Computed values

When tetragonal Ca6CBi2 in P4/mmm, no. 123 is calculated with r2SCAN meta-GGA, the bulk modulus is 37 GPa. We ran DFT (PBEsol) on orthorhombic ZrHf3B4N in Pmmm, no. 47 and found that its bulk modulus is 238 GPa. When tetragonal Ag4Mg2Ac in I4/mmm, no. 139 is calculated with r2SCAN meta-GGA, the bulk modulus is 66 GPa. We ran r2SCAN meta-GGA on patronite vanadium tetrasulfide in C2/c, no. 15 and found that its bulk modulus is 14 GPa. When CeInNSe2 in R-3m is calculated with r2SCAN meta-GGA, the bulk modulus is 36 GPa. When tetragonal In2Nb6Mg in I4/mmm, no. 139 is calculated with r2SCAN meta-GGA, the bulk modulus is 113 GPa. We ran r2SCAN meta-GGA on Zn7O6S in R3 and found that its bulk modulus is 135 GPa. We ran r2SCAN meta-GGA on monoclinic WMgYLiN4 in Pc, no. 7 and found that its bulk modulus is 73 GPa.